NaVO2F2 (#4), Pb_Na, site fraction 1/4 | r2SCAN | net spin magnetisation per cell 1 μ_B | highest spin magnetic moment among all atomic sites 0.350 μ_B
MgHg4Zn3S8 (#156), neutral v_Hg (site 4 of 4), 48-atom supercell | AM05 (remark: doubtful) | net spin magnetisation per cell 0.218 μ_B | highest spin magnetic moment among all atomic sites 0.048 μ_B
chalcopyrite CdSiP2, Sn_Cd, site fraction 1/8 | MVS (remark: doubtful) | net spin magnetisation per cell 0.455 μ_B | highest spin magnetic moment among all atomic sites 0.064 μ_B
Sc3In2GaN6 (#164), C_N (next to 3 Ga and 3 In), site fraction 1/18 | r2SCAN | net spin magnetisation per cell 1 μ_B | highest spin magnetic moment among all atomic sites 0.352 μ_B
MgSc6SnN8 (#111), Nb_Sn, site fraction 1/4 | r²SCAN+D3(BJ)-ATM (remark: doubtful) | net spin magnetisation per cell 0.406 μ_B | highest spin magnetic moment among all atomic sites 0.033 μ_B
SnGe7Se7Te (#25), neutral v_Se (site 3 of 5), 32-atom supercell | r2SCAN | net spin magnetisation per cell 0.000 μ_B | highest spin magnetic moment among all atomic sites 0.000 μ_B
MgHgSe2 (P1), Au substituting for Hg (site 2 of 2), 25% Au | PBEsol (remark: doubtful: the moment doesn't fit the electron count, so bands are partly filled on this k-mesh) | net spin magnetisation per cell 0.580 μ_B | highest spin magnetic moment among all atomic sites 0.124 μ_B
ordered Ga0.5Al0.5N (#129), neutral v_Al, 32-atom supercell | r²SCAN+D3(BJ)-ATM | net spin magnetisation per cell 2.971 μ_B | highest spin magnetic moment among all atomic sites 0.479 μ_B
orthorhombic CsH2AsO4, Cl_O (site 1 of 2), site fraction 1/16 | PBEsol | net spin magnetisation per cell 1 μ_B | highest spin magnetic moment among all atomic sites 0.158 μ_B
LaScO3 (#187), neutral v_O, 45-atom supercell | PBEsol (remark: doubtful: the moment doesn't fit the electron count, so bands are partly filled on this k-mesh) | net spin magnetisation per cell 1 μ_B | highest spin magnetic moment among all atomic sites 0.051 μ_B
Cs2ZrCl6 (#225), neutral v_Zr, 36-atom supercell | r2SCAN | net spin magnetisation per cell 2 μ_B | highest spin magnetic moment among all atomic sites 0.396 μ_B
double perovskite Sr2AlTaO6, vanadium at the Al position, site fraction 1/4 | AM05 | net spin magnetisation per cell 1.999 μ_B | highest spin magnetic moment among all atomic sites 1.550 μ_B
Zr2Nb3Fe (#166), Mn_Nb, site fraction 1/12 | BEEF-vdW (remark: doubtful) | net spin magnetisation per cell 1.467 μ_B | highest spin magnetic moment among all atomic sites 1.592 μ_B
Ba2V3O9 (#4), Ge_O (site 7 of 9), site fraction 1/18 | PBEsol+SOC | net spin magnetisation per cell 2 μ_B | highest spin magnetic moment among all atomic sites 1.499 μ_B | maximum on-site orbital magnetic moment (absolute value) 0.036 μ_B
CoNi2Cu3Al6 (Cmmm), Au substituting for Ni, 1 in 4 | HSE12s (remark: doubtful) | net spin magnetisation per cell 2.42 μ_B | highest spin magnetic moment among all atomic sites 1.658 μ_B
ordered CdS0.875Se0.125 (#25), Cu_Cd (site 2 of 6), site fraction 1/16 | HSE12 | net spin magnetisation per cell 1 μ_B | highest spin magnetic moment among all atomic sites 0.345 μ_B
chalcopyrite ZnSiAs2 (#122), Fe_Si, site fraction 1/8 | r2SCAN | net spin magnetisation per cell 4 μ_B | highest spin magnetic moment among all atomic sites 3.372 μ_B
Na3Ag3Mn3Te5S (#143), two widely spaced dopants | LDA+U (remark: not the ground state) | net spin magnetisation per cell 30 μ_B | highest spin magnetic moment among all atomic sites 4.507 μ_B
ilmenite-type NiTiO3, Hf_Ni, site fraction 1/8 | LDA+U (remark: not the ground state) | net spin magnetisation per cell 12 μ_B | highest spin magnetic moment among all atomic sites 1.689 μ_B
Na2PbCdCl6 (#146), neutral v_Na (site 1 of 2), 30-atom supercell | r²SCAN+rVV10 | net spin magnetisation per cell 0.998 μ_B | highest spin magnetic moment among all atomic sites 0.165 μ_B
LiTl2SbCl6 (#12), neutral v_Tl, 30-atom supercell | PBEsol | net spin magnetisation per cell 1 μ_B | highest spin magnetic moment among all atomic sites 0.189 μ_B
GaAl6As7 (#119), neutral Al_As (site 1 of 4), 28-atom supercell | r²SCAN+rVV10 (remark: doubtful: the moment doesn't fit the electron count, so bands are partly filled on this k-mesh) | net spin magnetisation per cell 1 μ_B | highest spin magnetic moment among all atomic sites 0.165 μ_B
In5Ga3As8 (Pm), neutral As vacancy (site 5 of 8), 32-atom cell | r²SCAN50 (remark: doubtful) | net spin magnetisation per cell 0.250 μ_B | highest spin magnetic moment among all atomic sites 0.051 μ_B
ZrSn3S6Se2 (#156), As_S (site 4 of 6), site fraction 1/18 | r²SCAN+rVV10 | net spin magnetisation per cell 1 μ_B | highest spin magnetic moment among all atomic sites 0.389 μ_B